Computed values

* cubic palladium (space group No. 225): r²SCAN B_0 184 GPa [expt.: bulk modulus 189 GPa (fcc, 293 K, adiabatic)]
* orthorhombic ScAuAl2 (space group No. 63): r²SCAN B_0 113 GPa
* CuPt-ordered In2SbAs (space group R3m): r2SCAN+rVV10 B_0 51 GPa
* rhombohedral Nd2CoS (space group No. 166): r²SCAN B_0 65 GPa
* Zr2NiGa3 (space group Cm): r²SCAN B_0 133 GPa
* monoclinic scandium metaphosphate (space group No. 9): r²SCAN B_0 49 GPa
* triclinic Re2Se3S (space group No. 2): r2SCAN+rVV10 B_0 54 GPa
* NaInSe2 (space group I-42d): r2SCAN+rVV10 B_0 25 GPa